DFT results

Si dangling bond (three O back bonds) near the interface of SiO2 with the polar faces of 4H-SiC, 4.6 Å into the amorphous SiO2 from interface 1, the Si face, (0001), of 4H-SiC against SiO2, total charge +1, reaction: Si-H + H on an anion → bare Si + H2 by HSE (remark: one path at one site in one model; the bonds that change differ from those named; this method missed its lab check) → energy of the initial state relative to the neutral dangling bond alone, H2 in the gas and a hole at the valence edge of 4H-SiC -2.53 eV, energy of the transition state relative to the neutral dangling bond alone, H2 in the gas and a hole at the valence edge of 4H-SiC -1.32 eV, energy of the final state relative to the neutral dangling bond alone, H2 in the gas and a hole at the valence edge of 4H-SiC -2.07 eV